DFT results

formula	symmetry	functional	bulk modulus [GPa]
Mo3Zn2N	P4132, No. 213	DFT-r2SCAN	242
Sc5Nb6N12	R-3m, No. 166	DFT-r2SCAN	279